DFT results

compound & case & functional & remark & principal ⁹¹Zr hyperfine value (smallest in size) [MHz] & principal ⁹¹Zr hyperfine value (middle in size) [MHz] & principal ⁹¹Zr hyperfine value (largest in size) [MHz] \\
\hline
baddeleyite (ZrO2) & defect pair of Nb substituting for Zr and a vacant O site (Nb_{Zr}–Va_{O}), charge -2, spin 1/2, on the O site with 4 Zr at a mean 2.21 Å, about C1 symmetry, nucleus: Zr with 6 O at 2.11 to 2.24 Å, 3.12 Å from the atom with the most spin & HSE06 & hardly checked against measurements for such a metal; the isotropic part is numerically unsure by about 3 MHz; the isotropic part lacks core polarization & -5.39 & -15.1 & -18.0 \\